## ScTiCu4Sn2 [P4/mmm]
r2SCAN results
logarithmic volume derivative of the magnetic moment: 5.67
hydrostatic bulk modulus: 116 GPa

## MgCoRh2 [P4/mmm]
r2SCAN results
logarithmic volume derivative of the magnetic moment: 0.28
hydrostatic bulk modulus: 157 GPa

## Y₂MnCo₂ [Immm]
r2SCAN results
logarithmic volume derivative of the magnetic moment: 1.09
hydrostatic bulk modulus: 81.9 GPa

## mooihoekite (Cu₉Fe₉S₁₆)
r2SCAN results
logarithmic volume derivative of the magnetic moment: 0.44
hydrostatic bulk modulus: 78.9 GPa

## Sr3Co2Sn7 [Cmmm]
r2SCAN results
logarithmic volume derivative of the magnetic moment: 3.35
hydrostatic bulk modulus: 54.6 GPa

## CrTi₃S₈ [R3̄m]
r2SCAN+rVV10 results
logarithmic volume derivative of the magnetic moment: 0.17
hydrostatic bulk modulus: 29.9 GPa

## YCo₂RuC [P4/mmm]
r2SCAN results
logarithmic volume derivative of the magnetic moment: 3.18
hydrostatic bulk modulus: 172 GPa

## Ca₃Ni₈Pt [R3̄m]
r2SCAN results
logarithmic volume derivative of the magnetic moment: 1.29
hydrostatic bulk modulus: 122 GPa

## ZrCoRhSi2 [I-4m2]
r2SCAN results
logarithmic volume derivative of the magnetic moment: 14.8
hydrostatic bulk modulus: 178 GPa

## Sr₃Cu₂O₆ [I4/mmm]
r2SCAN results
logarithmic volume derivative of the magnetic moment: 0.77
hydrostatic bulk modulus: 117 GPa

## HfCo₄Ir [F4̄3m]
r2SCAN results
logarithmic volume derivative of the magnetic moment: 0.68
hydrostatic bulk modulus: 223 GPa

## NiPt4 [I4/m]
r2SCAN results
logarithmic volume derivative of the magnetic moment: 1.75
hydrostatic bulk modulus: 250 GPa

## Sr₅In₃ [I4/mcm]
r2SCAN results
logarithmic volume derivative of the magnetic moment: 0.75

## Ta₃V₃Pt₂ [R32]
r2SCAN results
logarithmic volume derivative of the magnetic moment: 3.69
hydrostatic bulk modulus: 223 GPa

## Ti4MoMn5 [P4/mmm]
r2SCAN results
logarithmic volume derivative of the magnetic moment: 5.08
hydrostatic bulk modulus: 149 GPa

## Y₅ScAl₄ [P4/mmm]
r2SCAN results
logarithmic volume derivative of the magnetic moment: 0.35
hydrostatic bulk modulus: 61.1 GPa